DFT results

Al<sub>2</sub>PdIr<sub>2</sub>FeTi<sub>2</sub> (space group P-4m2, tetragonal), In-on-Ir substitution (In<sub>Ir</sub>) (8-fold site), 1 in every 8 substituted
functional: PBEsol
N(E) within ~0.4 eV of E<sub>F</sub>: 0.535 states/eV per atom
spin polarisation of the electronic states near the Fermi level: 27.32 %
total spin moment m<sub>s</sub> of the cell: 2.322 μB
maximum site-projected spin moment: 0.874 μB

CrSc<sub>2</sub>H<sub>6</sub> (space group Fm-3m, cubic), (111) surface plane, 7.5 Å slab
functional: PBEsol
ionization potential (IP): 3.10 eV

InSeO3F (space group P-1), (001) surface, 19.6 Å film
functional: sX-LDA
calculated minimum direct band gap: 4.841 eV

Sr2CoCuP2 (space group No. 187)
functional: HSE06
remark: doubtful: the run may have ended in a false, metastable or unconverged electronic or spin state
calculated electronic band gap: 0.00 eV

Ag<sub>2</sub>W<sub>5</sub> (space group C2/m, monoclinic), (110) surface plane, 4.4 Å slab
functional: HISS
WF: 4.42 eV

Ni<sub>5</sub>FeP (space group P4/mmm, tetragonal), neutral Ni vacancy (V<sub>Ni</sub>) (11-fold site), 28-atom supercell
functional: PBEsol
N(E) within ~0.4 eV of E<sub>F</sub>: 0.669 states/eV per atom
spin polarisation of the electronic states near the Fermi level: -30.88 %
total spin moment m<sub>s</sub> of the cell: 18.65 μB
maximum site-projected spin moment: 3.084 μB

magnesium selenate (MgSeO<sub>4</sub>) (space group Pnma, orthorhombic), Br-on-O substitution (Br<sub>O</sub>) (site 3 of 3), 1 in every 32 substituted
functional: LDA
remark: doubtful: it includes the strain energy of another functional's geometry
energy of substitution: 3.39 eV

Ti<sub>4</sub>C<sub>2</sub>AsP (space group P-6m2, hexagonal), (11-20) surface plane, 7.8 Å slab
functional: PBEsol
calculated electronic band gap: 0.00 eV

CoNi3Al2 (space group P4mm), neutral Al-on-Ni antisite (site 1 of 3), 24-atom cell, from the pure elements
functional: MACE-MPA-0 (machine-learned potential)
defect formation energy: -0.39 eV

GaIn<sub>2</sub>PSb<sub>2</sub> (space group P3m1, trigonal), neutral Sb vacancy (V<sub>Sb</sub>) (next to 3 Ga and 1 In), 24-atom host supercell, chemical potentials taken from the elemental phases
functional: r²SCAN+D3(BJ)
defect formation energy: 3.01 eV

Ni<sub>3</sub>Ti<sub>5</sub> (space group P4/mmm, tetragonal)
functional: r2SCAN
N(E) within ~0.2 eV of E<sub>F</sub>: 0.965 states/eV per atom

Cd<sub>2</sub>Mg<sub>2</sub>CsAs<sub>3</sub> (space group Pmmm, orthorhombic), neutral native As interstitial (As<sub>i</sub>), 32-atom supercell
functional: HSE06
remark: doubtful
total spin moment m<sub>s</sub> of the cell: 0.000 μB
maximum site-projected spin moment: 0.000 μB

Ag<sub>3</sub>NaK<sub>2</sub>C<sub>6</sub>N<sub>6</sub> (space group P-31m, trigonal), neutral Ag vacancy (V<sub>Ag</sub>), 36-atom host supercell, chemical potentials taken from the elemental phases
functional: HSE06
defect formation energy: 2.65 eV

Ti4MoC4N (space group R-3m), neutral N interstitial, 40-atom cell, from the pure elements
functional: r2SCAN
defect formation energy: 3.87 eV

CuIr<sub>3</sub>Hf<sub>4</sub> (space group I4/mmm, tetragonal), Mn-on-Ir substitution (Mn<sub>Ir</sub>) (8-fold site), 1 in every 12 substituted
functional: SOGGA
remark: doubtful: it includes the strain energy of another functional's geometry
energy of substitution: 1.12 eV

Ag<sub>3</sub>SiTe<sub>4</sub> (space group Pmn2<sub>1</sub>, orthorhombic), (110) surface plane, 11.3 Å slab
functional: r2SCAN
calculated electronic band gap: 0.00 eV